According to r2SCAN+D3(BJ), substitutional Ga on the Si site in V₂Si₂O₇ [C2/m, monoclinic] (on 1 of 6 sublattice sites) (remark: doubtful: it includes the strain energy of another functional's geometry) has a substitutional energy of 2.76 eV.
According to hybrid DFT (HSE06), substitutional O on the C site in beta-Mn-type Mo₃Al₂C (on 1 of 4 sublattice sites) (remark: doubtful: it includes the strain energy of another functional's geometry) has a substitutional energy of -1.13 eV.
At the DFT (r2SCAN) level, substitutional Se on the O site (next to 2 Ta) in strontium tantalum niobium oxide (Sr₂TaNb₄O₉) [P4/mmm, tetragonal] (on 1 of 18 sublattice sites) (remark: doubtful) shows a substitutional energy of 4.22 eV.
According to r2SCAN+D3(BJ), substitutional Zn on the Ga site (next to 4 P) in In₅Ga₂P₅As₂ [Cm, monoclinic] (on 1 of 6 sublattice sites) (remark: doubtful) has a substitutional energy of 0.85 eV.